Calculated properties

With PET-OMat-S (machine-learned potential), we obtain for RuNiCu2 in P4/mmm a lowest optical-branch frequency at the BZ center (negative for an imaginary mode) of 164.4 cm⁻¹.
With PBE, we obtain for a sheet of Bi2Se2Te (-2% biaxial strain in its plane) (remark: without LO-TO splitting) an ω_max(Γ) of 173 cm⁻¹.
Calculations on purple gold (AuAl2) with PBEsol yield an elastic stiffness coefficient c44 of 53.13 GPa, a ħω_p (directional average) of 7.665 eV, a product of resistivity and electron mean free path, averaged over directions of 10.04 10⁻¹⁶ Ω m², a Hill-averaged Poisson ratio of 0.338, a polycrystalline longitudinal sound velocity of 4.712 km/s and a shear sound speed (polycrystalline) of 2.332 km/s.
With vdW-DF-cx, we obtain for tetragonal lead zirconium tin oxide Pb2ZrSnO6 in #107 a formation energy of -2.19 eV per atom.